Hf5ZrN5 (C2/m), interstitial Cl / DFT (r2SCAN) / change in total magnetization of the cell upon insertion of one Cl atom: 0.00 μB